DFT results

formula & space group & system & functional & remark & result \\
\hline
CaRh2O4 & #62 & - & r²SCAN+rVV10 & - & bulk modulus B0 210 GPa \\
TiIrGe & Pnma & (210) surface & r2SCAN meta-GGA & on (210), with the saddle 0.60 eV below the gas & dissociative adsorption barrier of gas-phase H2O (r2SCAN) 0.00 eV \\
Sr8Bi5Br & I-4 & neutral Sr vacancy & r²SCAN+rVV10 & - & total magnetic moment change ΔM upon vacancy formation 0.00 μ_B \\
Y2Zn5Si & #11 & (113) facet & r²SCAN+rVV10 & - & work function Φ 4.00 eV \\